DFT results

rev-vdW-DF2 gives solid Zr(C12H24N3)2Cl2 (C12H24N3 has SMILES CC(C)N=C([N-]C(C)C)N1CCCCC1) (molecular crystal, space group P-1, 2 formula units per primitive cell, hypothetical packing copied from the Ti analogue) (remark: this method missed its lab check on differences between like compounds; this functional's sublimation energies depend on the pseudopotentials) a ΔE_sub (static, no vibrations) of 183.1 kJ mol⁻¹, a sublimation enthalpy at 298 K from the static energy with a −2RT correction of 178.1 kJ mol⁻¹, a cohesive energy of the crystal relative to unrelaxed molecules of 193.6 kJ mol⁻¹ and a molecular relaxation energy (gas-phase minimum minus isolated molecule at its crystal geometry) of -10.5 kJ mol⁻¹.
r²SCAN+rVV10//rev-vdW-DF2 gives solid Lu(C8H17N2)3 (C8H17N2 has SMILES CC[N-]C(C)=NC(C)(C)C) (molecular crystal, space group P21/c, 4 formula units per primitive cell, hypothetical packing copied from the Gd analogue) (remark: the same calculation in rev-vdW-DF2 missed its lab check on differences between like compounds) a ΔE_sub (static, no vibrations) of 158.0 kJ mol⁻¹ and a sublimation enthalpy at 298 K from the static energy with a −2RT correction of 153.1 kJ mol⁻¹.
r²SCAN-D4//rev-vdW-DF2 gives the sublimation 1/2 Al2(tBu)4(CH5N2)2(s) → AlC9H23N2(g) (CH5N2 has SMILES CN[NH-]) (molecular crystal, space group P21/c, 4 formula units per primitive cell, hypothetical packing copied from the Ga analogue) (remark: the same calculation in rev-vdW-DF2 missed its lab check on differences between like compounds) a ΔE_sub (static, no vibrations) of 162.0 kJ mol⁻¹ and a sublimation enthalpy at 298 K from the static energy with a −2RT correction of 157.1 kJ mol⁻¹.
PBE0-D4//rev-vdW-DF2 predicts that solid Mn(hfac)2(C3H6O)2 (C3H6O has SMILES CC(C)=O) (molecular crystal, space group Cc, an ordered model of a disordered crystal) (remark: the same calculation in rev-vdW-DF2 missed its lab check on differences between like compounds) has a ΔE_sub (static, no vibrations) of 136.1 kJ mol⁻¹, a heat of sublimation at 298 K of 130.2 kJ mol⁻¹ and a D4 dispersion contribution to the static sublimation energy of 128.2 kJ mol⁻¹.